Computed values

We ran r²SCAN+rVV10 on I adsorbed on clean Ru(10-10), coverage 13.1 nm⁻² (0.92 nm² cell) (remark: a rebuilt layer, which a real surface needn't reach; its electronic state is in doubt; r2SCAN+rVV10's magnetism here may be an artefact) and found that its q_Ru from Bader analysis before modification, averaged over surface Ru that will bond to 2 added I is -0.04 e, its average Bader charge on surface Ru atoms with 2 added I, after surface modification is 0.06 e, its mean d(Ru–Ru) of intact back bonds, pre-modification, surface Ru receiving 2 added I is 2.624 Å and its mean bond distance from surface Ru carrying 2 added I to its back-bonded Ru neighbors, intact bonds, after modification is 2.648 Å.